DFT results

formula  space group  system  functional  incompressibility [GPa]
CaPb3Se2S2  P4/mmm  -  PET-MAD-S 1.6 (machine-learned potential)  55
Cu3Ni  Pm-3m  -  MACE-MPA-0 (machine-learned potential)  139
GeSi4C5  I-4m2  -  PBEsol  215
Mg7Mn  Fm-3m  at the lattice parameters of Mg7Ti  PBE  35